DFT results

Task: estimate the PBEsol result for Ba$_2$AlPbS$_6$ in P4/mmm.
Answer: formation energy -1.00 eV/atom

Q: What does PBEsol give for VRu$_3$ in Pm$\bar{3}$m?
A: The formation energy is -0.07 eV/atom.

Q: What does HSE06 give for Ag$_8$Pd in P$\bar{3}$m1 (remark: doubtful: it includes the strain energy of another functional's geometry)?
A: The formation energy is -0.03 eV/atom.

Q: What does MACE-MPA-0 (machine-learned potential) give for RhCo$_3$Ni$_2$Pt$_6$ in I4/mmm?
A: The formation energy is -0.08 eV/atom.

Q: What does AM05 give for CsLi2I3 in P-4m2?
A: The formation energy is -1.52 eV/atom.

Q: What does HSE06 give for HgTl$_4$P$_4$Te in R3m?
A: The formation energy is 0.09 eV/atom.

Q: What does MACE-MPA-0 (machine-learned potential) give for PtIn$_2$SnO$_6$ in R3?
A: The formation energy is -1.29 eV/atom.

Task: estimate the r2SCAN result for Y$_6$SiGe$_5$ in C2.
Answer: formation energy -0.98 eV/atom

Task: estimate the HSE06 result for La$_{12}$AlSn$_3$ in P4/mmm (remark: doubtful: it includes the strain energy of another functional's geometry).
Answer: formation energy -0.47 eV/atom

Q: What does PET-OMat-S+D3(BJ) (machine-learned potential) give for CsAuC2 in P42/mmc?
A: The formation energy is 0.20 eV/atom.

Q: What does r2SCAN give for Ti4Ga2GeC in P-3m1?
A: The formation energy is -0.59 eV/atom.

Task: estimate the PBEsol result for GaAl$_5$P$_5$Sb in P3m1.
Answer: formation energy -0.43 eV/atom

Q: What does LAK give for Sc2Fe2CSn2 in C2/m (spins ferromagnetic) (remark: doubtful: it includes the strain energy of another functional's geometry)?
A: The formation energy is -0.22 eV/atom.

Task: estimate the PBEsol result for Li$_2$CuPS$_4$ in I$\bar{4}$2m.
Answer: formation energy -0.72 eV/atom

Task: estimate the GAM result for AuC$_2$N$_3$ in Cmcm (remark: doubtful: it includes the strain energy of another functional's geometry).
Answer: formation energy 0.35 eV/atom

Task: estimate the HSE06 result for W$_2$Ru$_4$IrPt in C2 (ordered, space group C2) (remark: doubtful: it includes the strain energy of another functional's geometry).
Answer: formation energy -0.32 eV/atom

Q: What does HSE06 give for Cu$_2$Ge$_3$ in P6$_3$/mmc?
A: The formation energy is 0.18 eV/atom.

Q: What does HSE06 give for ScV$_2$ in P6/mmm?
A: The formation energy is 0.22 eV/atom.

Task: estimate the PET-OMat-S (machine-learned potential) result for Hf$_2$IrPdSi$_2$ in P2$_1$/c.
Answer: formation energy -1.01 eV/atom

Q: What does rev-vdW-DF2 give for ZrTeSe in P-3m1?
A: The formation energy is -1.13 eV/atom.

Task: estimate the PBEsol result for Y$_4$CoNi$_3$Ga$_8$ in Cm.
Answer: formation energy -0.67 eV/atom

Task: estimate the HSE06 result for RbAlS$_2$ in Ama2.
Answer: formation energy -1.42 eV/atom

Q: What does HSE06 give for Ti4Rh4AsP3 in P-43m?
A: The formation energy is -1.21 eV/atom.

Q: What does SevenNet-l3i5 (machine-learned potential) give for RuNb$_3$C$_2$N$_2$ in P3m1?
A: The formation energy is -0.27 eV/atom.